First-principles data

InAlPSb (P3m1, trigonal), (11-20) slab, 4.2 Å slab | vdW-DF2 (remark: doubtful: it includes the strain energy of another functional's geometry) | E_surf: 0.44 J m-2